First-principles data

## MgAl₂S₂Se₂ [I4₁md, no. 109]
PBE0 results
theoretical Eg (direct): 3.345 eV

## Al3PAsSb [P3m1]
r2SCAN results
theoretical Eg (direct): 1.001 eV

## potassium mercury chloride KHgCl₃ [Pm3̄m, no. 221]
r2SCAN results
remark: doubtful: the gap is so narrow that the bands may be crossed or inverted
theoretical Eg (direct): 1.588 eV

## barium lead tungsten oxide Ba₂PbWO₆ [I4/m, no. 87]
HSE06@PBE results
theoretical Eg (direct): 3.173 eV

## ordered Sn₀.₃₁₂₅Ge₀.₀₆₂₅Si₀.₆₂₅ [P2, no. 3], -1% biaxial strain in the (100) plane
HSE06 results
theoretical Eg (direct): 0.529 eV

## indium monotelluride, nanosheet, on the lattice of InSe
PBE results
theoretical Eg (direct): 1.839 eV

## ordered ZnS₀.₅Se₀.₅ [P4̄m2, no. 115], +1% biaxial strain in the (001) plane
r²SCAN+rVV10 results
theoretical Eg (direct): 1.956 eV

## Hf₃Si₃N₈ [C2, no. 5]
PBE results
theoretical Eg (direct): 1.867 eV

## Ti₂SiGeO₈ [Immm, no. 71], +1.5% biaxial strain in the (001) plane
HSE06 results
theoretical Eg (direct): 2.754 eV

## manganese silicon nitride [Pna2₁, no. 33], spins alternating (001) planes
PBEsol+U results
theoretical Eg (direct): 2.700 eV

## TiSiC₂ [P3m1, no. 156], +1% biaxial strain in the (0001) plane
LDA results
theoretical Eg (direct): 1.049 eV

## Ge₃Si₁₁ [R3m, no. 160], -1% uniaxial strain along [0001]
PBE0 results
theoretical Eg (direct): 2.373 eV

## thallium tungsten oxide Tl₆WO₆ [R3̄, no. 148]
HSE06@PBE results
theoretical Eg (direct): 2.619 eV

## CsPbBr₂I [Amm2, no. 38]
PBEsol results
theoretical Eg (direct): 1.236 eV

## ordered Ge₀.₇Si₀.₃ [R3m, no. 160]
PBE results
theoretical Eg (direct): 0.397 eV

## ordered Sn₀.₅Ge₀.₂₅Si₀.₂₅ [P3m1, no. 156], at 4.5 GPa
HSE06 results
theoretical Eg (direct): 0.425 eV